a 4-atom Ru cluster on hydroxylated α-Al2O3(0001), with 15.3 bridging OH per nm², lowest form found, unreacted with the surface
functional: r2SCAN+rVV10
remark: this method missed its lab check; rests on an intact structure that is metastable against reacting with the surface
energy released per atom when isolated adatoms aggregate into the cluster (positive if exothermic): 2.13 eV
energy required to detach a single atom from the cluster onto the bare surface as an isolated adatom: 3.03 eV

a-InGaZnO4 at a low density of 5.53 g/cm³, In atom (bonded to 5 O; 3.98 Å from the defect) at an O vacancy holding two H (charge +2; as one H on metal and a hydroxyl; the missing O was bonded to 1 In and 2 Ga; nearest metals Ga at 1.7 Å, In at 2.2 Å, Ga at 2.5 Å, Zn at 3.0 Å and Ga at 3.5 Å)
functional: LAK on r2SCAN geometries
remark: such values missed their lab check, which had only other elements; a learned potential made the glass; the sign means little, as η is near 1
quadrupole coupling constant C_Q of ¹¹⁵In: -202 MHz